DFT results

Crystal; Symmetry; Functional; Remark; Energy of mixing from TiSi2 and HfSi2 in the Fddd structure [meV/atom]
HfTiSi4; #22; PW91; doubtful: it includes the strain energy of another functional's geometry; 24.37